Simulation summary

Task: estimate the transition-state theory on r²SCAN+rVV10 (no better than guessing on published processes) result for the initial uptake of MoO2Cl2 after the inhibitor 2,2,6,6-tetramethyl-3,5-heptanedione (enol) (100 Pa; a layer with a one-molecule gap in each cell wherever it stays) on bare Mo(110) vs. a-SiO2 (4.1 OH/nm²) (precursor at 10 Pa) (remark: this method missed its lab check on sticking probabilities; first steps on ideal surfaces, not a film's selectivity; one patch of a glass that a learned potential made; the slab has a lower form; this approach missed its lab check on selectivity; uptake on Mo(110) may be too high; uptake on SiO2 may be too low).
Answer: decadic logarithm of the uptake rate ratio r(Mo(110))/r(SiO2) at 250 °C 0.8, decadic logarithm of the uptake rate ratio r(Mo(110))/r(SiO2) at 400 °C 1.7 and decadic logarithm of the uptake rate ratio r(Mo(110))/r(SiO2) at 550 °C 2.2